Q: What does DD-PBE0 on HSE06 geometries give for C on O's site next to Si on Hf's site in monoclinic HfO2 (P21/c) (charge -1, spin 1/2, on the O site with 4 Hf at a mean 2.20 Å, about C1 symmetry, nucleus: Si with 3 O at 1.66 to 1.74 Å and 1 C at 1.85 Å, part of the defect, 1.85 Å from the atom with the most spin) (remark: this charge is never the stable one)?
A: The Voronoi atomic spin population ρ is 0.003 electrons.